Q: What does r2SCAN+rVV10 give for the band of the Hf-O stretch of OH bonded to Hf (the higher in wavenumber of 2 such; one mode per cell) at the reacting site before the step Hf-O-H* + SiMe3(NMe2) → Hf-O-SiMe3* + HNMe2 (earlier: HfCl4 binds at O-H and loses Cl as HCl, then H2O replaces the grafted group's Cl with OH, releasing HCl (three times)) on α-cristobalite SiO2(101) with 4.9 single silanols per nm² (1.6 nm² cell) (remark: such values missed their lab check in r2SCAN+rVV10; less sure, as it couples to atoms that were held)?
A: The harmonic wavenumber is 698 cm-1 and the harmonic wavenumber with D in place of H is 679 cm-1.